DFT results

| Formula | Space group | Case | Functional | Result |
|---|---|---|---|---|
| B<sub>2</sub>PAs | P-4m2 | uniaxially strained by -3.6% along [100], zero transverse strain | GLLB-SC | computed min. direct gap 1.248 eV |
| Fe6ZnGe | P4/mmm | - | DFT (LDA) | volume per atom 11.1 Å³ per atom |